Calculations on Mn2RhB2 [Cmmm] (+1.5% shear strain between [010] and [001]) with vdW-DF-cx yield a calculated band gap of 0.00 eV.

Calculations on 2H-silicon carbide [P6₃mc, No. 186] (uniaxial strain ε = -0.8% along [11̄00]) with hybrid DFT (HSE06) yield a calculated band gap of 3.17 eV. As measured, unstrained SiC (2H, P63mc) has a band gap of 3.3 eV.

With SCAN0, we obtain for Y₂O₂Te (yttrium oxytelluride) [I4/mmm, No. 139] (+1.6% uniaxial deformation along [100], cell otherwise fixed) a calculated band gap of 2.48 eV.

Calculations on MgVI₄ [R3̄m, No. 166] (uniaxial strain ε = +2.4% along [112̄0]) with HSE06+D3(BJ) (remark: doubtful: the k-points may have missed a band edge, or a crossing of bands) yield a calculated band gap of 3.50 eV.

Calculations on ordered Cd₀.₂Zn₀.₈Te [I4̄m2, No. 119] with AM05 yield a calculated band gap of 1.02 eV.

With hybrid DFT (HSE06), we obtain for KAsS₂ [P3̄m1, No. 164] a calculated band gap of 1.36 eV.

With HSE12, we obtain for Sc₃MoRu₄ [P4/mmm, No. 123] a calculated band gap of 0.00 eV.

Calculations on NbVPt₈ [Cmmm, No. 65] (same cell size and shape as NbVAu₈) with DFT (r2SCAN) yield a calculated band gap of 0.00 eV.